Relaxed structures from a DFT study of As on Ge's site next to As on Ge's site in Ge (Fd-3m)

They can include metastable forms and reference structures, such as a clean host or a free molecule. Learned potentials proposed many of the starting structures, and made any amorphous part.

A periodic cell (As2Ge254, charge +2), relaxed in r2SCAN:
256
Lattice="-11.352 11.352 11.352 11.352 -11.352 11.352 11.352 11.352 -11.352" pbc="T T T"
Ge 14.195 8.505 -8.507
Ge 7.093 7.092 -7.093
Ge 9.923 9.934 -7.096
Ge 7.089 12.76 -7.088
Ge 8.516 5.677 -5.677
Ge 14.186 5.674 -5.675
Ge 5.677 8.516 -5.678
Ge 11.355 8.517 -5.679
Ge 8.514 11.352 -5.669
Ge 5.675 14.193 -5.674
Ge 12.766 4.258 -4.257
Ge 4.261 7.096 -4.257
Ge 9.931 7.098 -4.26
Ge 15.599 7.101 -4.263
Ge 7.093 9.931 -4.254
Ge 12.767 9.933 -4.254
Ge 4.256 12.77 -4.256
Ge 7.092 15.608 -4.251
Ge 9.93 12.769 -4.248
Ge 8.517 2.838 -2.839
Ge 2.859 2.857 -2.846
Ge 5.687 5.682 -2.844
Ge 11.35 5.678 -2.84
Ge 17.007 5.677 -2.838
Ge 8.516 8.516 -2.838
Ge 14.186 8.514 -2.835
Ge 5.674 11.352 -2.839
Ge 2.839 14.191 -2.839
Ge 8.511 14.19 -2.833
Ge 5.673 17.029 -2.835
Ge 2.837 19.86 -2.836
Ge 12.765 1.417 -1.418
Ge 18.424 1.41 -1.399
Ge 4.28 4.258 -1.42
Ge 9.933 4.258 -1.419
Ge 15.593 4.258 -1.419
Ge 1.427 7.117 -1.399
Ge 7.099 7.097 -1.417
Ge 12.766 7.096 -1.419
Ge 4.256 9.935 -1.415
Ge 9.932 9.933 -1.417
Ge 1.419 12.775 -1.418
Ge 7.092 12.769 -1.417
Ge 4.256 15.608 -1.419
Ge 1.419 18.439 -1.421
Ge 2.845 -0.009 0.03
Ge 8.517 -0.001 0.001
As 0.016 2.821 0.018
Ge 5.69 2.837 0.001
Ge 11.349 2.837 0.001
Ge 17.003 2.837 0.002
Ge 2.859 5.685 -0.019
Ge 8.517 5.678 0
Ge 14.181 5.678 0.003
Ge 0 8.538 0.002
Ge 5.676 8.514 -0.003
Ge 11.35 8.514 0.001
Ge 2.839 11.358 -0.001
Ge 8.511 11.35 -0.001
Ge 0 14.191 0.001
Ge 5.674 14.19 -0.001
Ge 2.838 17.024 0.001
Ge 0 19.851 0.001
Ge 7.097 -1.419 1.417
Ge 12.767 -1.421 1.42
Ge 18.441 -1.425 1.43
Ge 4.275 1.418 1.42
Ge 9.933 1.417 1.422
Ge 15.596 1.413 1.426
Ge 18.424 4.238 1.428
Ge 7.102 4.259 1.421
Ge 12.766 4.257 1.421
Ge -1.401 7.117 1.428
Ge 4.262 7.1 1.43
Ge 9.933 7.097 1.421
Ge 15.602 7.095 1.419
Ge 1.424 9.945 1.426
Ge 7.094 9.933 1.421
Ge 12.77 9.931 1.417
Ge -1.42 12.775 1.421
Ge 4.258 12.774 1.42
Ge 9.932 12.769 1.415
Ge 1.42 15.608 1.422
Ge -1.422 18.439 1.421
Ge 4.256 18.444 1.417
Ge 1.419 21.266 1.42
Ge 21.235 1.382 1.457
Ge 1.455 4.305 1.457
Ge 14.19 -2.836 2.836
Ge 0.028 -0.008 2.847
Ge 5.683 -0.006 2.845
Ge 11.352 -0.003 2.842
Ge 17.022 -0.001 2.839
Ge 2.845 2.809 2.847
Ge 8.517 2.837 2.839
Ge 14.183 2.839 2.84
Ge 5.681 5.675 2.838
Ge 11.349 5.678 2.84
Ge 2.838 8.519 2.839
Ge 8.512 8.514 2.838
Ge -0.002 11.358 2.84
Ge 5.673 11.351 2.836
Ge 11.35 11.35 2.833
Ge -2.841 14.192 2.84
Ge 2.84 14.189 2.842
Ge 8.511 14.188 2.83
Ge -0.001 17.024 2.839
Ge 5.675 17.026 2.836
Ge -2.838 19.86 2.838
Ge -2.848 2.858 2.861
Ge -0.021 5.685 2.861
Ge 7.088 -4.251 4.249
Ge 4.256 -1.419 4.258
Ge 9.928 -1.422 4.261
Ge 15.605 -1.421 4.26
Ge 1.419 1.418 4.277
Ge 7.097 1.421 4.257
Ge 12.767 1.418 4.259
Ge -1.422 4.258 4.282
Ge 4.254 4.266 4.256
Ge 9.933 4.257 4.258
Ge 15.606 4.254 4.257
Ge -4.259 7.096 4.263
Ge 1.429 7.1 4.264
Ge 7.096 7.096 4.259
Ge 12.771 7.095 4.258
Ge -1.417 9.935 4.257
Ge 4.258 9.936 4.26
Ge 9.935 9.933 4.256
Ge -4.258 12.77 4.258
Ge 1.419 12.774 4.259
Ge 7.094 12.772 4.251
Ge -1.42 15.608 4.258
Ge 4.259 15.613 4.261
Ge 1.415 18.444 4.257
Ge 14.194 -5.665 5.67
Ge 5.675 -2.838 5.676
Ge 11.36 -2.84 5.678
Ge 2.843 -0.006 5.685
Ge 8.515 0.003 5.677
Ge 14.19 0.003 5.675
Ge 0 2.837 5.691
Ge 5.672 2.834 5.674
Ge 11.351 2.839 5.676
Ge -2.845 5.682 5.689
Ge 2.837 5.675 5.682
Ge 8.512 5.673 5.675
Ge 14.189 5.677 5.676
Ge -5.68 8.516 5.679
Ge -0.004 8.514 5.678
Ge 5.672 8.511 5.674
Ge 11.348 8.512 5.677
Ge 8.502 11.347 5.67
Ge -2.84 11.352 5.676
Ge 2.834 11.351 5.675
Ge -5.675 14.193 5.677
Ge -0.002 14.19 5.676
Ge 5.677 14.181 5.678
Ge 7.086 -7.065 7.087
Ge 9.903 -4.249 7.087
Ge 7.088 -1.41 7.089
Ge 12.769 -1.413 7.096
Ge 4.256 1.421 7.098
Ge 9.931 1.423 7.094
Ge 1.42 4.259 7.104
Ge 7.091 4.258 7.092
Ge 12.771 4.255 7.094
Ge -7.094 7.092 7.094
Ge -1.419 7.097 7.101
Ge 4.258 7.096 7.098
Ge 9.933 7.089 7.094
Ge -4.255 9.931 7.094
Ge 1.419 9.933 7.096
Ge 7.093 9.928 7.095
Ge -7.09 12.76 7.09
Ge -1.419 12.769 7.094
Ge 4.25 12.772 7.096
Ge -4.253 15.608 7.094
Ge 11.399 -5.638 8.477
Ge 8.512 -2.818 8.514
Ge 14.194 -2.832 8.504
Ge -0.001 -0.001 8.518
Ge 5.675 0.003 8.517
Ge 11.353 0.008 8.513
Ge 2.838 2.837 8.518
Ge 8.511 2.839 8.512
Ge -0.001 5.678 8.519
Ge 5.673 5.673 8.514
Ge 11.35 5.672 8.513
Ge -2.84 8.516 8.517
Ge 2.837 8.514 8.513
Ge 8.507 8.502 8.508
Ge 5.668 11.347 8.504
Ge 11.331 11.33 8.506
Ge -5.671 11.352 8.516
Ge -0.003 11.35 8.513
Ge 8.475 14.142 8.477
Ge 2.829 14.188 8.513
As 9.915 -7.078 9.917
Ge 7.085 -4.249 9.904
Ge 4.259 -1.422 9.93
Ge 9.931 -1.404 9.933
Ge 1.42 1.417 9.934
Ge 7.093 1.423 9.933
Ge -1.421 4.258 9.935
Ge 4.256 4.257 9.935
Ge 9.931 4.256 9.933
Ge -4.261 7.098 9.932
Ge 1.419 7.097 9.935
Ge 7.092 7.089 9.934
Ge -7.098 9.934 9.924
Ge -1.419 9.933 9.933
Ge 4.254 9.933 9.937
Ge 9.93 9.909 9.932
Ge -4.25 12.769 9.931
Ge 5.675 8.512 11.349
Ge 8.504 11.33 11.333
Ge 8.475 -5.638 11.401
Ge 5.677 -2.84 11.362
Ge 2.84 -0.003 11.354
Ge 8.511 0.008 11.355
Ge 0 2.837 11.351
Ge 5.674 2.839 11.352
Ge -2.841 5.678 11.352
Ge 2.839 5.678 11.351
Ge 8.511 5.672 11.352
Ge -5.68 8.517 11.356
Ge -0.001 8.514 11.351
Ge 2.831 11.35 11.351
Ge 7.094 -1.413 12.77
Ge 4.257 1.418 12.769
Ge -4.259 4.258 12.767
Ge 1.419 4.257 12.767
Ge 7.092 4.255 12.773
Ge -1.421 7.096 12.767
Ge 4.256 7.095 12.772
Ge 5.668 -5.665 14.196
Ge 2.834 -2.836 14.192
Ge 8.502 -2.831 14.196
Ge 5.673 0.003 14.192
Ge 2.839 2.839 14.185
Ge 0.001 5.678 14.182
Ge 5.674 5.677 14.19
Ge -2.837 8.514 14.188
Ge 4.258 -1.421 15.607
Ge 1.424 1.413 15.597
Ge -1.421 4.258 15.594
Ge 4.256 4.254 15.608
Ge 1.417 7.095 15.603
Ge 2.838 -0.001 17.023
Ge 0 2.837 17.004
Ge -2.84 5.677 17.009
Ge 1.429 -1.425 18.442
Ge -1.401 1.41 18.425
Ge 1.427 4.238 18.425
Ge 1.456 1.381 21.237

A periodic cell (As2Ge254, charge +1, net moment 1 μB), relaxed in r2SCAN:
256
Lattice="-11.352 11.352 11.352 11.352 -11.352 11.352 11.352 11.352 -11.352" pbc="T T T"
Ge 9.941 12.71 -9.872
Ge 8.514 8.512 -8.513
Ge 11.385 11.315 -8.476
Ge 7.093 7.094 -7.094
Ge 9.928 9.916 -7.078
Ge 7.099 12.767 -7.1
Ge 8.514 5.676 -5.676
Ge 5.676 8.515 -5.676
Ge 11.353 8.503 -5.665
Ge 8.514 11.351 -5.674
Ge 5.681 14.192 -5.68
Ge 7.097 4.256 -4.258
Ge 12.767 4.255 -4.256
Ge 4.258 7.094 -4.255
Ge 9.931 7.089 -4.25
Ge 15.593 7.104 -4.265
Ge 7.093 9.932 -4.256
Ge 12.766 9.931 -4.25
Ge 4.26 12.771 -4.26
Ge 9.929 12.769 -4.252
Ge 7.093 15.608 -4.254
Ge 2.839 2.848 -2.826
Ge 5.682 5.679 -2.84
Ge 11.351 5.673 -2.834
Ge 17.002 5.684 -2.846
Ge 8.514 8.515 -2.838
Ge 14.183 8.516 -2.833
Ge 5.672 11.349 -2.838
Ge 2.84 14.19 -2.841
Ge 8.511 14.189 -2.835
Ge 18.445 1.431 -1.408
Ge 4.272 4.256 -1.418
Ge 9.932 4.256 -1.417
Ge 15.597 4.259 -1.421
Ge 1.406 7.096 -1.408
Ge 7.097 7.096 -1.417
Ge 12.767 7.095 -1.417
Ge 4.251 9.929 -1.417
Ge 9.931 9.932 -1.417
Ge 1.421 12.774 -1.419
Ge 7.091 12.767 -1.418
Ge 4.257 15.607 -1.42
Ge 1.42 18.442 -1.422
Ge 8.517 0.001 -0.002
Ge 14.187 -0.001 -0.001
Ge 5.687 2.836 0.002
Ge 11.351 2.839 -0.001
Ge 17.012 2.839 -0.001
Ge 2.839 5.664 -0.01
Ge 8.516 5.678 0.001
Ge 14.184 5.678 0.003
Ge 5.671 8.509 -0.001
Ge 11.35 8.515 0.002
Ge 8.51 11.349 0
Ge 2.838 11.354 -0.001
Ge 5.675 14.189 -0.001
Ge 2.837 17.024 -0.002
Ge 0.002 19.854 0.002
As 0.068 2.77 0.069
Ge 12.77 -1.42 1.419
Ge 18.451 -1.413 1.423
Ge 4.282 1.411 1.427
Ge 9.933 1.423 1.416
Ge 15.601 1.416 1.422
Ge 18.445 4.247 1.407
Ge 7.1 4.26 1.421
Ge 12.768 4.258 1.422
Ge -1.409 7.096 1.407
Ge 4.251 7.091 1.423
Ge 9.933 7.098 1.423
Ge 1.421 9.94 1.422
Ge 7.091 9.93 1.42
Ge -1.42 12.774 1.422
Ge 4.257 12.772 1.419
Ge 9.932 12.769 1.417
Ge 1.415 15.608 1.416
Ge -1.423 18.442 1.421
Ge 4.258 18.441 1.415
Ge 1.426 21.26 1.427
Ge 1.479 4.249 1.48
Ge 14.191 -2.837 2.837
Ge 5.691 -0.008 2.847
Ge 11.353 0.006 2.832
Ge 17.026 0.001 2.837
Ge -2.827 2.848 2.84
Ge 8.517 2.84 2.838
Ge 14.187 2.84 2.839
Ge -0.011 5.664 2.84
Ge 5.677 5.675 2.839
Ge 11.351 5.68 2.841
Ge 2.836 8.515 2.837
Ge 8.513 8.518 2.842
Ge -0.002 11.354 2.839
Ge 5.675 11.35 2.837
Ge 11.35 11.351 2.836
Ge -2.842 14.19 2.841
Ge 2.831 14.189 2.832
Ge 8.512 14.187 2.833
Ge -0.003 17.024 2.838
Ge 5.673 17.023 2.832
Ge 2.846 19.85 2.847
Ge 2.875 2.805 2.876
Ge 9.931 -1.408 4.247
Ge 4.246 15.611 4.247
Ge 12.77 -4.256 4.255
Ge 4.257 -1.42 4.258
Ge 15.608 -1.419 4.258
Ge 1.426 1.411 4.282
Ge 7.101 1.424 4.259
Ge 12.77 1.419 4.258
Ge -1.418 4.256 4.273
Ge 4.274 4.261 4.274
Ge 9.934 4.259 4.258
Ge 15.613 4.256 4.252
Ge -4.256 7.094 4.258
Ge 1.422 7.091 4.251
Ge 7.096 7.097 4.258
Ge 12.771 7.098 4.261
Ge -1.418 9.929 4.252
Ge 4.257 9.933 4.258
Ge 9.934 9.938 4.262
Ge -4.261 12.771 4.261
Ge 1.418 12.772 4.258
Ge 7.094 12.772 4.255
Ge -1.421 15.607 4.258
Ge 1.414 18.441 4.259
Ge 14.185 -5.672 5.682
Ge 5.675 -2.837 5.675
Ge 11.355 -2.821 5.659
Ge 2.846 -0.008 5.692
Ge 8.518 0.006 5.674
Ge 14.191 0.001 5.675
Ge 0.002 2.836 5.688
Ge 5.686 2.836 5.687
Ge 11.353 2.84 5.676
Ge -2.841 5.679 5.683
Ge 2.838 5.675 5.678
Ge 8.513 5.675 5.676
Ge 14.193 5.677 5.673
Ge -5.677 8.515 5.676
Ge -0.002 8.509 5.672
Ge 5.675 8.514 5.676
Ge 11.35 8.518 5.681
Ge -2.839 11.349 5.673
Ge 2.836 11.35 5.675
Ge 8.51 11.357 5.682
Ge -5.681 14.192 5.681
Ge -0.002 14.189 5.676
Ge 5.658 14.186 5.659
Ge 2.831 17.023 5.674
Ge 9.899 -4.22 7.058
Ge 7.086 -1.403 7.087
Ge 12.77 -1.417 7.095
Ge 4.258 1.424 7.101
Ge 9.934 1.423 7.096
Ge 1.42 4.26 7.1
Ge 7.101 4.259 7.101
Ge 12.774 4.257 7.092
Ge -7.095 7.094 7.094
Ge -1.418 7.096 7.098
Ge 4.257 7.097 7.096
Ge 9.934 7.093 7.094
Ge -4.256 9.932 7.094
Ge 1.419 9.93 7.092
Ge 7.096 9.932 7.097
Ge -7.101 12.767 7.1
Ge -1.419 12.767 7.092
Ge 4.254 12.772 7.095
Ge 7.057 15.643 7.058
Ge 11.343 -5.615 8.454
Ge 8.506 -2.813 8.506
Ge 14.185 -2.844 8.511
Ge -0.003 0.001 8.518
Ge 5.673 0.006 8.519
Ge 11.355 0.005 8.512
Ge 2.837 2.84 8.518
Ge 8.517 2.839 8.518
Ge -5.677 5.676 8.515
Ge 0 5.678 8.517
Ge 5.675 5.675 8.514
Ge 11.352 5.673 8.512
Ge -8.514 8.512 8.515
Ge -2.839 8.515 8.515
Ge 2.841 8.518 8.514
Ge 8.511 8.507 8.512
Ge -0.001 11.349 8.511
Ge -5.675 11.351 8.515
Ge 5.681 11.357 8.511
Ge 11.341 11.351 8.526
Ge -2.836 14.189 8.512
Ge 2.832 14.187 8.512
Ge 8.453 14.199 8.454
As 9.864 -7.026 9.865
Ge 7.057 -4.22 9.9
Ge 4.246 -1.408 9.932
Ge 9.93 -1.407 9.931
Ge 1.415 1.423 9.934
Ge 7.095 1.423 9.935
Ge -1.418 4.256 9.933
Ge 4.257 4.259 9.935
Ge 9.934 4.257 9.935
Ge -4.251 7.089 9.932
Ge 1.422 7.098 9.934
Ge 7.093 7.093 9.935
Ge -7.078 9.916 9.929
Ge -1.418 9.932 9.932
Ge 4.261 9.938 9.935
Ge 9.934 9.917 9.934
Ge -9.873 12.71 9.942
Ge -4.252 12.769 9.93
Ge 1.416 12.769 9.933
Ge 8.453 -5.615 11.344
Ge 8.525 11.351 11.342
Ge 5.658 -2.821 11.356
Ge 11.35 -2.822 11.351
Ge 2.831 0.006 11.354
Ge 8.512 0.005 11.355
Ge -0.002 2.839 11.352
Ge 5.675 2.84 11.354
Ge 11.35 2.838 11.351
Ge -2.835 5.673 11.352
Ge 2.84 5.68 11.352
Ge 8.511 5.673 11.353
Ge -5.666 8.503 11.354
Ge 0.001 8.515 11.351
Ge 5.681 8.518 11.351
Ge -8.477 11.315 11.386
Ge 4.254 -4.256 12.771
Ge 1.418 -1.42 12.771
Ge 7.094 -1.417 12.771
Ge 4.257 1.419 12.771
Ge -4.257 4.255 12.768
Ge 1.421 4.258 12.769
Ge 7.091 4.257 12.775
Ge -1.417 7.095 12.768
Ge 4.26 7.098 12.772
Ge -4.251 9.931 12.767
Ge 5.681 -5.672 14.186
Ge 2.836 -2.837 14.192
Ge 8.51 -2.844 14.186
Ge 5.675 0.001 14.192
Ge 2.838 2.84 14.188
Ge 0.003 5.678 14.185
Ge 5.672 5.677 14.194
Ge -2.834 8.516 14.184
Ge 4.257 -1.419 15.609
Ge 1.421 1.416 15.602
Ge -1.422 4.259 15.598
Ge 4.251 4.256 15.614
Ge -4.266 7.104 15.594
Ge 2.836 0.001 17.027
Ge -0.002 2.839 17.013
Ge -2.846 5.684 17.003
Ge -1.409 1.431 18.446
Ge 1.406 4.247 18.446
Ge 1.422 -1.413 18.452

A periodic cell (As2Ge254), relaxed in r2SCAN:
256
Lattice="-11.352 11.352 11.352 11.352 -11.352 11.352 11.352 11.352 -11.352" pbc="T T T"
Ge 8.512 8.518 -8.512
Ge 7.095 7.095 -7.095
Ge 12.764 7.105 -7.09
Ge 9.924 9.948 -7.099
Ge 7.097 12.848 -7.097
Ge 8.513 5.677 -5.674
Ge 14.186 5.681 -5.677
Ge 5.673 8.507 -5.674
Ge 11.341 8.525 -5.672
Ge 8.505 11.387 -5.692
As 5.585 14.099 -5.585
Ge 7.096 4.258 -4.254
Ge 12.77 4.259 -4.257
Ge 4.25 7.093 -4.25
Ge 9.929 7.096 -4.253
Ge 7.108 9.937 -4.284
As 3.582 12.097 -3.583
Ge 2.836 2.84 -2.836
Ge 8.518 2.839 -2.834
Ge 14.19 2.84 -2.839
Ge 5.678 5.677 -2.836
Ge 11.353 5.677 -2.836
Ge 2.836 8.521 -2.836
Ge 8.51 8.519 -2.836
Ge 5.727 11.289 -2.775
Ge 2.775 14.241 -2.775
Ge 1.419 1.42 -1.42
Ge 7.096 1.42 -1.419
Ge 12.773 1.42 -1.418
Ge 18.448 1.419 -1.421
Ge 4.259 4.257 -1.419
Ge 9.943 4.253 -1.412
Ge 15.609 4.259 -1.421
Ge 1.422 7.094 -1.422
Ge 7.097 7.091 -1.411
Ge 12.771 7.098 -1.42
Ge 4.278 9.883 -1.368
Ge 9.933 9.935 -1.421
Ge 1.368 12.793 -1.368
Ge 7.108 12.798 -1.423
Ge 4.283 15.622 -1.423
Ge 1.421 18.448 -1.421
Ge 2.839 0 -0.002
Ge 14.191 0.002 -0.002
Ge 19.869 0.002 -0.002
Ge 0.001 2.838 -0.002
Ge 5.677 2.838 0
Ge 11.362 2.834 0.011
Ge 17.031 2.842 -0.005
Ge 2.84 5.674 0
Ge 8.521 5.672 0
Ge 14.192 5.679 -0.002
Ge 0.004 8.518 -0.004
Ge 5.68 8.466 0.048
Ge 11.351 8.515 0
Ge 8.51 11.35 -0.004
Ge 2.836 11.35 -0.006
Ge -0.049 14.195 0.048
Ge 5.673 14.188 0.007
Ge 2.835 17.024 -0.004
Ge 0 19.866 0
Ge 1.42 -1.418 1.417
Ge 12.773 -1.417 1.418
Ge 18.451 -1.404 1.428
Ge -1.415 1.42 1.415
Ge 4.258 1.418 1.418
Ge 9.934 1.415 1.423
Ge 15.612 1.422 1.414
Ge 1.423 4.255 1.415
Ge 7.097 4.256 1.42
Ge 12.785 4.261 1.428
Ge -1.414 7.101 1.414
Ge 9.936 7.094 1.42
Ge 1.422 9.936 1.42
Ge 7.097 9.925 1.424
Ge 4.25 12.765 1.421
Ge 9.929 12.767 1.418
Ge 1.41 15.611 1.424
Ge 4.253 18.443 1.418
Ge -1.421 18.45 1.42
Ge 4.255 7.064 1.45
Ge -1.451 12.77 1.45
Ge 2.836 -2.837 2.837
Ge 14.187 -2.833 2.842
Ge 0.002 0.002 2.835
Ge 5.676 -0.003 2.834
Ge 11.356 -0.002 2.842
Ge 17.043 0.035 2.846
Ge 2.84 2.837 2.838
Ge 8.515 2.837 2.838
Ge -2.82 2.864 2.82
Ge 14.224 2.854 2.846
Ge 0.013 5.685 2.829
Ge 11.356 5.675 2.84
Ge -2.83 8.527 2.829
Ge 2.84 8.514 2.841
Ge 8.521 8.514 2.842
Ge -0.001 11.354 2.841
Ge 5.678 11.35 2.837
Ge 2.836 14.193 2.837
Ge 0 17.036 2.842
Ge 5.679 5.656 2.858
Ge -2.858 14.193 2.858
Ge 15.635 -1.415 4.244
Ge 12.775 1.446 4.244
Ge -1.401 4.269 4.246
Ge -4.246 7.114 4.246
Ge 4.257 -1.419 4.255
Ge 9.928 -1.427 4.255
Ge 1.421 1.419 4.255
Ge 7.095 1.416 4.256
Ge 4.258 4.244 4.27
Ge 9.933 4.257 4.257
Ge 15.685 4.259 4.255
Ge 1.423 7.099 4.259
Ge 7.097 7.095 4.258
Ge 12.785 7.086 4.253
Ge -1.416 9.938 4.259
Ge 4.259 9.933 4.257
Ge 9.943 9.926 4.262
Ge -4.27 12.772 4.27
Ge 1.419 12.773 4.257
Ge 7.096 12.768 4.257
Ge -1.42 15.611 4.258
Ge 4.254 15.61 4.257
Ge 14.127 -0.063 5.625
Ge 14.188 -5.675 5.673
Ge 11.303 -2.886 5.671
Ge 5.675 -2.838 5.674
Ge 2.839 0 5.675
Ge 8.515 -0.001 5.673
Ge 0.004 2.842 5.672
Ge 5.678 2.83 5.684
Ge 11.345 2.836 5.678
Ge -2.82 5.694 5.65
Ge 2.84 5.676 5.677
Ge 8.515 5.676 5.678
Ge 14.224 5.668 5.66
Ge -5.673 8.519 5.672
Ge 0.001 8.516 5.676
Ge 5.677 8.514 5.676
Ge 11.362 8.503 5.68
Ge 8.518 11.349 5.675
Ge -2.838 11.355 5.677
Ge 2.836 11.351 5.674
Ge -5.685 14.192 5.684
Ge 0 14.192 5.676
Ge 5.667 14.182 5.674
Ge -4.255 4.259 7.018
Ge 12.771 -7.095 7.093
Ge 4.256 -4.256 7.094
Ge 9.901 -4.288 7.097
Ge 12.72 -1.469 7.073
Ge 1.418 -1.417 7.094
Ge 7.095 -1.419 7.093
Ge -1.414 1.422 7.092
Ge 4.257 1.415 7.099
Ge 9.931 1.413 7.102
Ge 1.421 4.259 7.095
Ge 7.095 4.258 7.098
Ge 12.775 4.27 7.068
Ge -7.092 7.101 7.092
Ge -1.415 7.099 7.095
Ge 4.258 7.096 7.096
Ge 9.934 7.091 7.099
Ge -4.256 9.935 7.095
Ge 1.419 9.934 7.095
Ge 7.096 9.933 7.095
Ge -7.1 12.771 7.099
Ge -1.418 12.773 7.096
Ge 4.252 12.767 7.095
Ge 7.082 15.596 7.094
Ge 5.674 -5.676 8.511
Ge 11.351 -5.678 8.512
Ge 2.838 -2.836 8.512
Ge 8.511 -2.838 8.512
Ge 0.001 0.002 8.513
Ge 5.678 -0.001 8.515
Ge 11.358 -0.002 8.516
Ge 2.839 2.84 8.514
Ge 8.515 2.841 8.516
Ge -2.847 2.854 8.479
Ge -5.661 5.668 8.479
Ge 0.002 5.679 8.512
Ge 5.676 5.681 8.517
Ge 11.356 5.672 8.516
Ge -8.513 8.516 8.512
Ge -2.835 8.517 8.512
Ge 2.839 8.516 8.514
Ge 8.514 8.515 8.516
Ge -5.675 11.353 8.514
Ge 0.002 11.354 8.514
Ge 5.677 11.352 8.513
Ge 9.936 -7.097 9.929
Ge 7.093 -4.253 9.929
Ge 4.257 -1.418 9.932
Ge 9.931 -1.416 9.93
Ge 1.418 1.42 9.931
Ge 7.095 1.421 9.933
Ge -1.428 4.261 9.919
Ge 4.257 4.259 9.933
Ge 9.928 4.259 9.941
Ge -4.253 7.086 9.919
Ge 1.42 7.098 9.933
Ge 7.09 7.105 9.94
Ge -7.094 9.933 9.931
Ge -1.417 9.934 9.933
Ge 4.258 9.935 9.934
Ge 9.935 9.934 9.932
Ge 8.522 -5.667 11.339
Ge -0.011 2.834 11.341
Ge -2.84 5.675 11.348
Ge -5.68 8.503 11.341
Ge 5.675 -2.836 11.35
Ge 2.838 0.002 11.35
Ge 8.511 0.002 11.352
Ge 5.675 2.84 11.352
Ge 2.836 5.677 11.351
Ge 8.509 5.684 11.352
Ge 0 8.515 11.352
Ge 5.672 8.525 11.363
Ge -2.838 11.35 11.351
Ge 7.106 -7.083 12.752
Ge 4.257 -4.253 12.767
Ge 1.419 -1.418 12.768
Ge 7.093 -1.414 12.767
Ge 4.256 1.421 12.77
Ge -4.257 4.257 12.771
Ge 1.412 4.253 12.761
Ge 7.093 4.259 12.772
Ge -1.421 7.094 12.768
Ge 4.253 7.096 12.775
Ge -4.262 9.926 12.761
Ge 5.701 -5.657 14.172
Ge 2.84 -2.835 14.187
Ge 0.001 -0.002 14.189
Ge 5.674 0.003 14.19
Ge -2.839 2.837 14.189
Ge 2.834 2.839 14.186
Ge -5.678 5.676 14.189
Ge 0 5.672 14.182
Ge 5.674 5.677 14.19
Ge -2.843 8.514 14.182
Ge 4.257 -1.416 15.607
Ge 1.418 1.42 15.607
Ge -1.42 4.256 15.607
Ge 4.254 4.258 15.608
Ge -4.259 7.095 15.607
Ge 1.41 7.091 15.607
Ge 2.838 0.001 17.027
Ge 0 2.838 17.026
Ge -2.858 5.656 17.025
Ge 1.421 -1.419 18.446
Ge -1.418 1.418 18.446
Ge 0.002 0 19.864
Ge -2.838 2.837 19.863
